Simulation summary

Q: What does r2SCAN+rVV10 give for tetragonal RbTaOCl4 [P4]?
A: The hydrostatic piezoelectric coefficient is 15.8 pC/N, the least principal strain coefficient in a field along the polar axis is -6.6 pC/N, the largest piezoelectric shear coefficient is 27.3 pC/N and the largest coupling of a shear thickness vibration is 10.4 %.

Q: What does r2SCAN+rVV10 give for tetragonal K2MgCl4 [I4/mmm]?
A: The volume is 26.5 Å³/atom.

Q: What does r2SCAN+rVV10 give for CsBeCl3 [Amm2]?
A: The volume is 25.2 Å³/atom.

Experiment gives BiCl3 (Pna21) a density of 4.75 g/cm³ (given as specific gravity).
Q: What does r2SCAN+D4 give for BiCl3 [R32]?
A: The density is 4.51 g/cm³ and the energy above competing phases is 8 meV/atom.

Q: What does DFT-r2SCAN give for monoclinic CuGa2S3Br [Cm]?
A: The volume is 21.6 Å³/atom.

Q: What does DFT-r2SCAN give for monoclinic Lu(BF4)F2 [P21/m]?
A: The formation energy is -3.69 eV/atom.

Q: What does at 0 K, r2SCAN give for trigonal ZnHfN2 [P3m1]?
A: The largest clamped Pockels coefficient r is 3.21 pm/V, the clamped n³r in the best direction is 67.3 pm/V and the largest clamped n³r over the permittivity along the field is 1.82 pm/V.

Task: estimate the DFT-PBEsol result for tetragonal PrPd2Hg4Tl3 [I-4m2].
Answer: volume 23.5 Å³/atom

Task: estimate the DFT-r2SCAN result for tetragonal La10Dy2Al3Sn [P4/mmm].
Answer: volume 30.6 Å³/atom

As measured, CdAs2 (tetragonal, I4122) has a density of 5.64 g/cm³.
Q: What does r2SCAN+D4 give for orthorhombic CdAs2 [Pna21]?
A: The density is 5.35 g/cm³ and the energy above competing phases is 15 meV/atom.

Q: What does DFT-PBE give for NaPdAg6 [Fm-3m]?
A: The formation energy is -0.04 eV/atom.

Task: estimate the DFT-r2SCAN result for Ca2Pd3 [Immm].
Answer: magnetic moment 0.00 μB/atom

Q: What does DFT-r2SCAN give for RbLiSiO3 [Cc]?
A: The static dielectric constant is 6.7.

Q: What does the Bethe-Salpeter equation (on r2SCAN's bands) give for tetragonal Na2LiTeF [P4/mmm]?
A: The binding energy of the lowest singlet exciton by the Bethe-Salpeter equation is 0.416 eV, the height of the first bright exciton above the lowest singlet is 374 meV and the height of the lowest singlet exciton above the lowest triplet is 47.2 meV.

Task: estimate the DFT-r2SCAN result for triclinic Mg2ZnTeO6 [P1].
Answer: electron effective mass 0.38 m_e

Task: estimate the r2SCAN+rVV10 result for monoclinic Sn3Se2Br2 [C2/m] (remark: without LO-TO splitting).
Answer: highest zone-center phonon 164 cm-1